We ran DFT (PBEsol) on H2HfSe (space group R3m) (-1.5% biaxial strain in the (0001) plane) (remark: without LO-TO splitting) and found that its maximum zone-center phonon frequency (no LO-TO splitting) is 1461 cm-1.